Calculated properties

We ran PBEsol+SOC on MgLa2CoO6 (R-3) (+1.6% uniaxial strain along [0001]) and found that its density of states within about 0.2 eV of the Fermi level is 0.558 states/eV per atom, its largest spin moment on one atom is 0.747 μB and its largest orbital moment on one atom, in size is 0.078 μB.
When CuAgIr₄ (No. 38) (under uniaxial strain of +2.4% in the [010] direction) is calculated with HISS+SOC, the density of states within about 0.2 eV of the Fermi level is 0.597 states/eV per atom.
We ran WC on Mo5Pd (Cmmm) (on the lattice of Nb5Pd) and found that its density of states within about 0.2 eV of the Fermi level is 1.057 states/eV per atom.
When MnCrSe₄ (No. 12) is calculated with PBEsol+SOC, the density of states within about 0.2 eV of the Fermi level is 0.388 states/eV per atom, the largest spin moment on one atom is 3.032 μB and the largest orbital moment on one atom, in size is 0.037 μB.